Calculated properties

Ba2CuScO4 (space group P4/mmm) by r2SCAN => elastic constant (C11) 179 GPa, elastic constant (C12) 56.0 GPa, elastic constant (C13) 49.3 GPa, elastic constant (C33) 209 GPa, elastic constant (C44) 17.1 GPa, elastic constant (C66) 62.1 GPa
BaAlSn (space group No. 187) by r2SCAN => mean Bader basin volume (Ba) 30.7 Å³, mean Bader basin volume (Al) 21.3 Å³, mean Bader basin volume (Sn) 45.7 Å³
Ba9PdPt3 (space group P21/m) by r2SCAN => nearest neighbours (Ba–Pt) 3.07 Å, nearest neighbours (Ba–Pd) 3.20 Å
GeAs<sub>3</sub> (space group No. 166) by HSE06 => calculated band gap 0.00 eV
Y<sub>2</sub>ScTe<sub>2</sub> (space group No. 127) by r²SCAN+rVV10 => magnetic moment 0.00 μB per atom
Li2Ni3F8 (space group C2/m) by r²SCAN+U => effective density of valence states at 300 K 1.5e+20 per cm³, distance to the next valence band of its spin 0.25 eV, distance to the valence top of the other spin 0.11 eV
K2AgPSe4 (space group Fddd) by r²SCAN+rVV10 shifted to the HSE06 gap => refractive index at long wavelengths 2.20, electronic permittivity 4.82, refractive index at 589 nm 2.34, birefringence at long wavelengths 0.131, birefringence at 589 nm 0.148, onset of direct absorption at 1 per μm 2.65 eV
Ir<sub>2</sub>GeSb (space group No. 26) by r2SCAN => colour CIELAB (L*) 76, colour CIELAB (a*) -1, colour CIELAB (b*) 1, colour CIELAB (C*) 2